Computed values

Calculations on the (11-21) surface of Pt3Be2 in P-3m1 with r²SCAN yield a work function of 4.88 eV.
Calculations on monoclinic As<sub>2</sub>TeSe<sub>6</sub> in C2/m, No. 12 with vdW-DF3-opt2 yield a density of 5.79 g/cm³, an energy above competing phases of 64 meV/atom and a states at Fermi level of 0.42 per eV per atom.
With r²SCAN, we obtain for the (101) surface of tetragonal Rb<sub>8</sub>Na<sub>16</sub>NbSb<sub>7</sub>Se<sub>32</sub> in I-42m, No. 121 a surface energy of 0.26 J/m².
With r²SCAN, we obtain for La6BiSe3 in P21/m a bulk modulus of 50 GPa.
With the study of adsorption in HSE06+D4 (starting from r2SCAN's structures), we obtain for the (110) surface of tetragonal Ga<sub>4</sub>GeSb<sub>2</sub>Te in I-4, No. 82 (slab: large) (remark: at this coverage) an adsorption energy of H by HSE06+D4 of -0.03 eV.
With r²SCAN, we obtain for the (107) surface of Ba3Sr4O7 in Immm an ionization energy of 3.28 eV.
With r2SCAN+rVV10, we obtain for triclinic Cd<sub>3</sub>Nb(H<sub>2</sub>PO<sub>3</sub>)<sub>8</sub>·4H<sub>2</sub>O in P1, No. 1 a formation energy of -1.46 eV per atom.
Calculations on the (10-11) surface of rhombohedral Cu<sub>3</sub>TaSe<sub>3</sub>S in R3m, No. 160 with r²SCAN yield a surface energy of 0.47 J/m².
With r2SCAN+rVV10, we obtain for monoclinic Hg<sub>2</sub>UO<sub>4</sub> in P2<sub>1</sub>/c, No. 14 (spin polarisation off) a density of 9.68 g/cm³ and a cohesive energy of 4.71 eV/atom.
With r²SCAN, we obtain for cubic Si(CN<sub>2</sub>)<sub>2</sub> in Pn-3m, No. 224 a depth of the self-trapped hole's level of 0.67 eV and a hole self-trapping energy of 0.189 eV.
Calculations on tetragonal Zr<sub>4</sub>Si<sub>3</sub>Sb<sub>5</sub> in P-42m, No. 111 with r²SCAN yield a density of 6.88 g/cm³, an energy above competing phases of 18 meV/atom, a cohesive energy of 4.76 eV/atom and a states at Fermi level of 0.28 per eV per atom.
With r2SCAN+U, we obtain for the (10-1) surface of monoclinic Ga<sub>2</sub>V<sub>4</sub>O<sub>9</sub> in C2/c, No. 15 (remark: with the H2O split) an adsorption energy of H2O on a metal or metalloid ion of -1.26 eV and an adsorption energy of H2O on a metal or metalloid ion less that of NH3 of 0.14 eV.
With r²SCAN, we obtain for the (001) surface of tetragonal PbZrO<sub>4</sub> in I4<sub>1</sub>/a, No. 88 a surface energy of 1.00 J/m².
Calculations on zinc-blende BeTe with r2SCAN+rVV10 yield a density of 5.06 g/cm³ and a cohesive energy of 3.66 eV/atom. In the lab, BeTe (F-43m) shows a density of 5.09 g/cm³ (zincblende, calculated (X-ray) density) and a cohesive energy of 661 kJ/mol, or 3.43 eV per atom (heats of formation).
Calculations on the (221) surface of B2 PdAl with r²SCAN yield a surface energy of 1.57 J/m².
Calculations on monoclinic In<sub>15</sub>RhTe<sub>8</sub>S<sub>16</sub> in Cm, No. 8 with HSEsol yield a density of 4.52 g/cm³ and an energy above competing phases of 99 meV/atom.
Calculations on orthorhombic PrTcAl in Imma, No. 74 with r²SCAN yield a volume of 20.1 Å³ per atom.
Calculations on the (112) surface of orthorhombic V<sub>12</sub>Ga<sub>3</sub>Ge in Pmmm, No. 47 with r²SCAN yield a work function of 3.94 eV.
Calculations on orthorhombic YFeO<sub>3</sub> in Pnma, No. 62 with r2SCAN+U yield a formation energy of -2.87 eV per atom.
With r2SCAN+rVV10, we obtain for monoclinic ZrTiS<sub>6</sub> in Pm, No. 6 a magnetic moment of 0.00 μB per atom.
Calculations on monoclinic Sr<sub>16</sub>Co<sub>7</sub>CrNb<sub>8</sub>O<sub>48</sub> in C2/m, No. 12 with r2SCAN+U yield a magnetic moment of 0.04 μB per atom.
Calculations on the (10-11) surface of rhombohedral Ni<sub>4</sub>Sb<sub>3</sub>Te<sub>5</sub> in R3, No. 146 with r²SCAN (remark: on the Te side of (10−11), next to Ni) yield a barrier to splitting gaseous H2 in r2SCAN of 0.61 eV and a transition-state energy for splitting H2 in r2SCAN of 0.61 eV.
With r²SCAN, we obtain for cubic Nb<sub>3</sub>Ni<sub>3</sub>C in Fd-3m, No. 227 a largest atomic moment of 0.41 μB, a magnetisation of 0.16 T, a size of the spin polarisation at Fermi level of 16 % and a lead of parallel spins over the best other order of 10 meV per magnetic atom.
With r²SCAN, we obtain for Zn<sub>2</sub>SiO<sub>4</sub> phase II a bulk modulus of 150 GPa.
With HSE06, as a correction to r2SCAN+rVV10, we obtain for the (10-14) surface of rhombohedral NaInS<sub>2</sub> in R-3m, No. 166 an ionisation energy by HSE06 at the most stable face of 6.03 eV and an electron affinity by HSE06 of 3.15 eV.
With HSE06+D3, we obtain for periclase (MgO) a formation energy of -2.96 eV per atom. As measured, it has a formation enthalpy of -601.7 kJ/mol (periclase, 298 K, coarse crystals).
Calculations on CsSb2S4 in P-1 with r²SCAN yield a formation energy of -0.64 eV per atom.
With r2SCAN+rVV10, we obtain for Ca5Sb3 in P63/mcm a formation energy of -1.19 eV per atom.
With RPBE, we obtain for the (001) surface of orthorhombic Y<sub>2</sub>AlGe in Amm2, No. 38 an adsorption energy of O by RPBE of -1.86 eV, an adsorption energy of CO by RPBE of -1.13 eV and an adsorption energy of O less that of CO by RPBE of -0.73 eV.
With r²SCAN, we obtain for tetragonal TmBi<sub>2</sub>O<sub>4</sub>Br in P4/mmm, No. 123 a bulk modulus of 77 GPa.
Calculations on SrMgF4 in Cmc21 with r2SCAN+rVV10 yield a shear modulus of 37 GPa and a Young's modulus of 95 GPa.
With r²SCAN, we obtain for orthorhombic ZnGa in Cmcm, No. 63 a magnetic moment of 0.00 μB per atom.